Calculated properties

formula, space group, theory, remark, enthalpy of formation [eV per atom], observed
Zr₃Pd₃GeSi₂, Imm2, WC, doubtful: it includes the strain energy of another functional's geometry, -0.82, -
ordered Cs₀.₅K₀.₅NaTe, P2₁/m, DFT (LDA), doubtful: it includes the strain energy of another functional's geometry, -1.01, -
CaC₁₂, P6/mmm, PET-OMat-S (machine-learned potential), doubtful: it includes the strain energy of another functional's geometry, -0.11, -
Ca2GeP2, Cmc21, WC, doubtful: it includes the strain energy of another functional's geometry, -0.88, -
Cu2C2N2SeS, Cm, hybrid DFT (HSE06), -, 0.14, -
Sc₃Mn₂IrSnGe₂, Amm2, DFT (r2SCAN), -, -0.73, -
MgPdO₃, R3̄, TM, -, -1.46, -
corundum-type In2O3, R-3c, TM, doubtful: it includes the strain energy of another functional's geometry, -1.74, "formation enthalpy -925.92 kJ/mol (α, 298 K)"
Ca₄CuAg₃Te₄F₄, I4̄2m, SOGGA, doubtful: it includes the strain energy of another functional's geometry, -1.83, -
NbW4Mo, P3m1, PET-OMAD-S (machine-learned potential), -, -0.03, -
Ba3Pd3GaSi2Ge6, Fmm2, PET-OMAD-S (machine-learned potential), -, -0.60, -
HfTiTe₃, P2₁/m, PET-OMat-S (machine-learned potential), -, -0.75, -